Calculated properties

formula, system, theory, remark, BE(Mo 3d5/2) relative to the Fermi edge with single-line experimental calibration [eV], Mo 3d5/2 binding energy shift relative to the substrate peak [eV], initial-state contribution to the Mo 3d5/2 core-level shift relative to the substrate peak [eV], Mo 3d5/2 core-level shift from the substrate line (final-state part only) [eV]
adsorbate-free Mo(110), "surface Mo atom (bonded to 2 H and 10 Mo; 0.1 Å above the adsorbate-free surface's top heavy atom) beside intact adsorbed H2, coverage 0.89 per nm²", r²SCAN ΔSCF on r²SCAN+rVV10 geometries, "at best metastable, as a reacted form is lower", 227.55, -0.34, -0.27, -0.07